DFT results

| Compound | System | Theory | Remark | Mean net atomic charge (Bader) of added Cl with 1 Hf neighbors [e] | Mean Cl-Hf bond length for added chlorine bonded to 1 Hf [Å] |
|---|---|---|---|---|---|
| OH-terminated a-HfO₂ (6.7 OH/nm² before exposure) after taking up 5.0 HCl/nm² | 1.20 nm² cell | r2SCAN+rVV10 | a rebuilt layer, which a real surface needn't reach; one patch of a glass that a learned potential made | -0.71 | 2.710 |